{"compound": "beta-Si3N4", "space_group": "P63/m", "system": "Al on Si's site next to interstitial H, charge 0, C1 symmetry, local vibrational mode: the 2nd highest of 5, a bend or wag of H across its bond to N", "method": "RPBE at r2SCAN's lattice", "harmonic frequency [cm^-1]": 1342}
{"compound": "bixbyite In₂O₃", "space_group": "Ia3̄", "system": "interstitial nitrogen atom (Nᵢ), charge +2, C1 symmetry, local vibrational mode: the 3rd highest of 3, mostly of atoms other than the defect's N", "method": "HSE06 at r2SCAN's lattice", "remark": "its lab check passed, but had no case like this", "harmonic frequency [cm^-1]": 775}
{"compound": "alpha-Al₂O₃", "system": "silicon-carbon pair (Si_Al–C_Al), charge +2, C3 symmetry, local vibrational mode: the 2nd highest of 2, mostly of atoms other than the defect's C and Si", "method": "RPBE at r2SCAN's lattice", "remark": "its lab check passed, but had no case like this", "harmonic wavenumber for a supercell of 80 lattice sites with single-k-point sampling [cm^-1]": 1023}
{"compound": "gaseous ZrOF2⁻", "system": "doublet, anion of: difluorooxozirconium", "method": "ωB97X-D3(BJ)", "harmonic wavenumber of normal mode 1 of 6 in order of increasing frequency [cm^-1]": 128, "harmonic wavenumber of normal mode 2 of 6 in order of increasing frequency [cm^-1]": 178, "harmonic wavenumber of normal mode 3 of 6 in order of increasing frequency [cm^-1]": 222, "harmonic wavenumber of normal mode 4 of 6 in order of increasing frequency [cm^-1]": 543, "harmonic wavenumber of normal mode 5 of 6 in order of increasing frequency [cm^-1]": 561, "harmonic wavenumber of normal mode 6 of 6 in order of increasing frequency [cm^-1]": 907}
{"compound": "2H-WSe2", "space_group": "P63/mmc", "system": "N on Se's site next to Ta on W's site, 2H polytype, at the measured lattice, charge -1, Cs symmetry, local vibrational mode: the 3rd highest of 4", "method": "r²SCAN", "harmonic frequency [cm^-1]": 552, "harmonic wavenumber after ¹⁴N → ¹⁵N isotopic substitution at the defect N atom [cm^-1]": 533}
{"compound": "wurtzite GaN", "space_group": "P63mc", "system": "Sc on Ga's site next to interstitial H, charge +1, Cs symmetry, local vibrational mode: the 2nd highest of 5, a bend or wag of H across its bond to N", "method": "HSE06 at r2SCAN's lattice", "harmonic frequency [cm^-1]": 1008}
{"compound": "H/Si(001)-(2×1) (fully covered apart from the reacting sites)", "system": "band of the scissor of SiH2 bonded to C and Cl (one mode per cell) at the reacting site after the step SiH2Cl2(g) → SiH2Cl* + Cl* (at the two atoms of one dimer (bare Si and bare C)), A_cell = 2.4 nm²", "method": "GGA-PBEsol", "remark": "the product may have lower forms", "harmonic vibrational frequency [cm^-1]": 882}
{"compound": "hydrogen-terminated 4H-SiC(0001) surface with bilayer-high steps", "system": "band of the bend of SiH bonded to three C (2 modes per cell) at the reacting site before the step H* + H* → H2(g) (at an atom of a step's edge and the lower terrace's nearest (C-H and Si-H); with very narrow terraces), A_cell = 2.6 nm²", "method": "GGA-PBEsol", "remark": "less sure, as it couples to atoms that were held", "harmonic vibrational frequency (intensity-weighted average) [cm^-1]": 758}
{"compound": "zinc-blende ZnSe", "space_group": "F-43m", "system": "vacancy of Se next to interstitial H, charge +1, C2v symmetry, local vibrational mode: the 2nd highest of 3, a bend or wag of H across its bonds to Zn and Zn", "method": "RPBE at r2SCAN's lattice", "harmonic wavenumber for a supercell of 64 lattice sites with single-k-point sampling [cm^-1]": 797}
{"compound": "gaseous SO2Cl", "system": "name: chlorodioxosulfur", "method": "ωB97X-D3(BJ)", "harmonic wavenumber of normal mode 1 of 6 in order of increasing frequency [cm^-1]": 283, "harmonic wavenumber of normal mode 2 of 6 in order of increasing frequency [cm^-1]": 323, "harmonic wavenumber of normal mode 3 of 6 in order of increasing frequency [cm^-1]": 490, "harmonic wavenumber of normal mode 4 of 6 in order of increasing frequency [cm^-1]": 524, "harmonic wavenumber of normal mode 5 of 6 in order of increasing frequency [cm^-1]": 1163, "harmonic wavenumber of normal mode 6 of 6 in order of increasing frequency [cm^-1]": 1379}
{"compound": "bare (0001)-oriented Ru", "system": "band of the antisymmetric Si-C stretch of CH3 bonded to Ru and Si (one mode per cell) at the reacting site before the step Cl* + SiMe3* → SiMe3Cl (earlier: SiMe3Cl dissociates at its bond to Cl), A_cell = 1.0 nm²", "method": "rev-vdW-DF2", "remark": "such values missed their lab check in r2SCAN+rVV10", "harmonic vibrational frequency [cm^-1]": 607}
{"compound": "gaseous FeOBr", "system": "name: bromooxoiron", "method": "ωB97X-D3(BJ)", "harmonic wavenumber of normal mode 1 of 4 in order of increasing frequency [cm^-1]": 67, "harmonic wavenumber of normal mode 2 of 4 in order of increasing frequency [cm^-1]": 68, "harmonic wavenumber of normal mode 3 of 4 in order of increasing frequency [cm^-1]": 307, "harmonic wavenumber of normal mode 4 of 4 in order of increasing frequency [cm^-1]": 921}
{"compound": "monoclinic HfO₂", "system": "nitrogen-silicon pair (Nᵢ–Si_Hf), charge +2, C1 symmetry, local vibrational mode: the 3rd highest of 4, mainly a stretch of O-Si", "method": "RPBE at r2SCAN's lattice", "remark": "its lab check passed, but had no case like this", "harmonic frequency [cm^-1]": 940}
{"compound": "gaseous NbF2", "system": "name: niobium difluoride", "method": "ωB97X-D3(BJ)", "harmonic wavenumber of normal mode 1 of 3 in order of increasing frequency [cm^-1]": 78, "harmonic wavenumber of normal mode 2 of 3 in order of increasing frequency [cm^-1]": 642, "harmonic wavenumber of normal mode 3 of 3 in order of increasing frequency [cm^-1]": 677}
{"compound": "a-SiO₂ surface at a coverage of 4.1 OH/nm²", "system": "band of the antisymmetric C-H stretch of CH3 bonded to N (the lower in wavenumber of 2 such; 4 modes per cell) at the reacting site before the step O-H* + O-Hf(C5H5)(NMe2)2* → (O)2Hf(C5H5)(NMe2)* + HNMe2 (earlier: HfCp(NMe2)3 binds at O-H and loses NMe2 as HNMe2), A_cell = 1.5 nm²", "method": "rev-vdW-DF2", "remark": "such values missed their lab check in r2SCAN+rVV10; one small patch, and a learned potential made the glass", "harmonic vibrational frequency (intensity-weighted average) [cm^-1]": 2929}
{"compound": "gaseous ZnFBr⁻", "system": "doublet, anion of: bromofluorozinc", "method": "ωB97X-D3(BJ)", "harmonic wavenumber of normal mode 1 of 3 in order of increasing frequency [cm^-1]": 109, "harmonic wavenumber of normal mode 2 of 3 in order of increasing frequency [cm^-1]": 208, "harmonic wavenumber of normal mode 3 of 3 in order of increasing frequency [cm^-1]": 490}
{"compound": "wurtzite AlN", "system": "hydrogen-scandium pair (Hᵢ–Sc_Al), charge -1, Cs symmetry, local vibrational mode: the 2nd highest of 3", "method": "r²SCAN", "harmonic frequency [cm^-1]": 1548, "harmonic wavenumber with deuterium substituted for the hydrogen atom of the defect [cm^-1]": 1116}
{"compound": "diamond-cubic Ge", "space_group": "Fd-3m", "system": "interstitial C, at the measured lattice, charge 0, Cs symmetry, local vibrational mode: the 3rd highest of 3", "method": "r²SCAN", "remark": "the ground state's spin is unsure", "harmonic frequency [cm^-1]": 321, "harmonic wavenumber for a supercell of 64 lattice sites with single-k-point sampling [cm^-1]": 316, "harmonic frequency with ¹³C substituted for ¹²C at the defect C atom [cm^-1]": 317}
{"compound": "zinc-blende SiGe", "system": "interstitial hydrogen atom (Hᵢ), an ordered alloy, charge +1, C3v symmetry, local vibrational mode: the 3rd highest of 3, a bend or wag of H across its bonds to Si and Ge, 2-fold degenerate, in a phonon gap", "method": "r²SCAN", "remark": "its lab check passed, but had no case like this; less sure, as it changed much in a smaller cell", "harmonic frequency [cm^-1]": 303}
{"compound": "gaseous SiFClI", "system": "name: chlorofluoroiodosilyl radical", "method": "ωB97X-D3(BJ)", "harmonic wavenumber of normal mode 1 of 6 in order of increasing frequency [cm^-1]": 124, "harmonic wavenumber of normal mode 2 of 6 in order of increasing frequency [cm^-1]": 189, "harmonic wavenumber of normal mode 3 of 6 in order of increasing frequency [cm^-1]": 264, "harmonic wavenumber of normal mode 4 of 6 in order of increasing frequency [cm^-1]": 390, "harmonic wavenumber of normal mode 5 of 6 in order of increasing frequency [cm^-1]": 573, "harmonic wavenumber of normal mode 6 of 6 in order of increasing frequency [cm^-1]": 893}
{"compound": "ZnGaInO₄", "space_group": "P2/m", "system": "nitrogen-nitrogen pair (N_O–N_O), Ga and Zn ordered in rows, charge -1, C1 symmetry, local vibrational mode: the 2nd highest of 2", "method": "r²SCAN", "remark": "its lab check passed, but had no case like this; may lie within the host's longitudinal optical band", "harmonic frequency [cm^-1]": 709}
{"compound": "hydroxylated β-Ga₂O₃(010) (5.8 terminal OH/nm², 5.8 bridging OH/nm²)", "system": "band of the O-H stretch of hydrogen-bonded OH bonded to two Ga (the 3rd highest in wavenumber of 4 such; 2 modes per cell), A_cell = 1.4 nm²", "method": "GGA-PBEsol", "remark": "such values missed their lab check in r2SCAN+rVV10", "harmonic vibrational frequency (intensity-weighted average) [cm^-1]": 2926}
{"compound": "gaseous PbBr3⁻", "system": "singlet, anion of: lead tribromide", "method": "ωB97X-D3(BJ)", "harmonic wavenumber of normal mode 1 of 6 in order of increasing frequency [cm^-1]": 54, "harmonic wavenumber of normal mode 2 of 6 in order of increasing frequency [cm^-1]": 56, "harmonic wavenumber of normal mode 3 of 6 in order of increasing frequency [cm^-1]": 65, "harmonic wavenumber of normal mode 4 of 6 in order of increasing frequency [cm^-1]": 181, "harmonic wavenumber of normal mode 5 of 6 in order of increasing frequency [cm^-1]": 181, "harmonic wavenumber of normal mode 6 of 6 in order of increasing frequency [cm^-1]": 198}
{"compound": "gaseous ReBr2", "system": "name: rhenium dibromide", "method": "ωB97X-D3(BJ)", "harmonic wavenumber of normal mode 1 of 4 in order of increasing frequency [cm^-1]": 40, "harmonic wavenumber of normal mode 2 of 4 in order of increasing frequency [cm^-1]": 41, "harmonic wavenumber of normal mode 3 of 4 in order of increasing frequency [cm^-1]": 237, "harmonic wavenumber of normal mode 4 of 4 in order of increasing frequency [cm^-1]": 292}